wurtzite GaN (space group P63mc), Pb on Ga's site, charge +1, no free-carrier scattering, 1e20 defects/cm³ by r2SCAN + T-matrix and Boltzmann transport (remark: this method missed its lab check on dopants that give free carriers) -> mean inverse phonon lifetime at 1 THz from the defect mass difference alone 0.21 ns⁻¹, mean inverse phonon lifetime at 1.5 THz from the defect mass difference alone 1.3 ns⁻¹, mean inverse phonon lifetime at 2 THz from the defect mass difference alone 6.5 ns⁻¹, mean inverse phonon lifetime at 3 THz from the defect mass difference alone 140 ns⁻¹, mean inverse phonon lifetime at 4 THz from the defect mass difference alone 70 ns⁻¹, mean inverse phonon lifetime at 6 THz from the defect mass difference alone 34 ns⁻¹
Ni2Si (nickel silicide) (space group Pnma), vacancies created by randomly removing Ni atoms, 12.0 per 100 lattice sites, or 18% of the Ni sites by GGA-PBEsol -> DOS at EF 0.45 states/(eV atom)
otherwise H-covered Si(001)-2×1, band of the Ge-Si stretch of SiH3 bonded to Ge (one mode per cell) at the reacting site after the step SiH3CH3(g) → SiH3* + CH3* (at neighbouring atoms of two dimers in one row (bare Ge and bare Ge)), 2.4 nm² cell by r2SCAN+rVV10 (remark: the product may have lower forms) -> harmonic frequency 350 cm⁻¹, vibrational wavenumber in the harmonic approximation with hydrogen exchanged for deuterium 338 cm⁻¹
rhombohedral perovskite AlLaO3, Sn_La by r2SCAN with HSE06 band edges (remark: this method missed its lab check) -> maximum stable charge state 1 e, lowest stable charge state -1 e
4H-SiC, F_C-N_C complex, in its lowest form at each charge by HSE06 (remark: not checked against measurements) -> (-/0) defect level above the top of the valence band 3.07 eV, pressure dependence of the (0/-1) level above EV, d(ET − EV)/dP 5 meV/GPa, pressure coefficient of EC − ε(0/-1) -2 meV/GPa
the gas-phase reaction Ca(dmamp)2 → Ca(dmamp) + dmamp, dmamp: 1-dimethylamino-2-methyl-2-propoxo by PBE0-D3(BJ) (remark: not checked against measurements) -> bond dissociation energy at 298 K (as an enthalpy) 426.2 kJ/mol, ΔS(298 K, 1 bar) for the reaction 201 J/(mol K)
gaseous Mo(CH3O)Cl4 by ωB97X-D3(BJ) -> dipole moment μ 4.65 D
α-cristobalite SiO2(101) with a single-silanol density of 4.9 nm⁻², reaction O-H* + SiHCl3 → O-SiCl3* + H2 (first ligand exchange), 1.63 nm² cell by transition-state theory on HSE06-D3(BJ)//r2SCAN+rVV10 with a ωB97M-V cluster correction (remark: r2SCAN+rVV10 missed its lab check on barriers) -> log_10 k(300 °C) for barrier crossing by the adsorbed reactant (k in s⁻¹) -1.5, log_10 k(400 °C) for barrier crossing by the adsorbed reactant (k in s⁻¹) 0.5
P-doped 2H-WS2 (P63/mmc, 6.25% of S sites substituted, 2.3×10²¹ cm⁻³), bulk layered crystal, periodic array of neutral dopants, at the undoped r2SCAN+rVV10 lattice, no spin-orbit coupling by HSE06 on r2SCAN+rVV10 geometries (remark: not checked against measurements) -> energy of the conduction valley at 0.25 of the way from K to H relative to the band edge (undoped host) 0.125 eV, change on doping in the energy of the conduction valley at 0.25 of the way from K to H relative to the band edge -0.014 eV
elementary step RhH(PF3)2* → Rh(PF3)2* + H* at the Al/Rh-terminated (110) surface of RhAl by optB88-vdW//rev-vdW-DF2 (remark: the same calculation in rev-vdW-DF2 missed its lab check) -> activation barrier relative to the adsorbed reactant 0.08 eV
amorphous In-Zn oxide (In:Zn = 5:1), Zn atom (bonded to 5 O; 3.11 Å from the defect) at interstitial H (charge -1; as a hydroxyl; nearest metals In at 2.6 Å, In at 2.7 Å, In at 2.8 Å, In at 2.9 Å and In at 2.9 Å) by LAK on r2SCAN geometries (remark: such values missed their lab check; a learned potential made the glass; it may ionize in a larger cell; metals trap two of the electrons, and in HSE06 such forms are almost never as stable as charge +1; includes a lasting rearrangement of the glass) -> electric quadrupole interaction constant C_Q(⁶⁷Zn) 30.2 MHz
Cl on Sb's site in free-standing monolayer antimonene (buckled honeycomb) by rev-vdW-DF2 (remark: the same atoms are lower as another defect; such values missed their lab check) -> (-/0) defect level above the top of the valence band 1.26 eV, (-/0) defect level below the bottom of the conduction band -0.04 eV, Fermi-level position of the 0/-1 charge-state transition, with the vacuum level as zero -3.70 eV
β-Si3N4, C_Si-P_Si complex, charge -1, C1 symmetry, local vibrational mode: the 2nd highest of 5, mainly a stretch of N-C, in a phonon gap by r²SCAN (remark: its lab check passed, but had no case like this) -> Δω_harm (¹²C→¹³C at defect C) -3.6 cm⁻¹, Δω_harm (¹⁴N → ¹⁵N at an N site 1.53 Å from the defect C) -7.8 cm⁻¹
Al (space group Fm-3m), S on Al's site at the intrinsic stacking fault on (111) by r2SCAN (VASP) -> QTAIM charge of S in the site adjacent to the fault plane -1.8 e, distance from S on the site closest to the fault plane to its nearest Al neighbor 2.336 Å, off-center displacement of S at the site closest to the fault plane 0.87 Å, sulfur Bader net charge away from the fault (bulk-like site) -1.8 e, shortest S–Al bond length far from the fault 2.360 Å, S off-site displacement (far from the fault plane) 0.64 Å
ordered PbZr0.5Ti0.5O3 (space group R3m), Hf_Zr, with the pure elements as reservoirs by r2SCAN with HSE06 band edges (remark: not checked against measurements) -> defect formation energy with EF halfway between the VBM and CBM -0.22 eV, defect charge state q (EF at midgap) 0.00 e
ordered InAs0.25P0.75 (space group P-43m), Ge_P, an ordered alloy by HSE06 (remark: not converged with the cell's size; not checked against measurements) -> emission linewidth at 300 K for electron capture by the 0 charge state 0.28 eV